Simulation summary

r2SCAN molecular dynamics gives one impact of a neutral 25 eV He atom on bare W(100) surface (incidence ⊥ surface, two top-layer W atoms 1.29 and 1.64 Å off the incident axis, slab T = 0 K, depth from the top host atom (+ below, − above)) (remark: one trajectory, not a mean) a projectile depth position (t = 12.5 fs) of 0.57 Å, a projectile depth position (t = 15.2 fs) of 1.08 Å, a projectile depth position (t = 27.4 fs) of 2.31 Å, a projectile depth position (t = 37.4 fs) of 2.43 Å, a projectile depth position (t = 38.9 fs) of 2.14 Å and a projectile depth position (t = 50 fs) of -0.19 Å.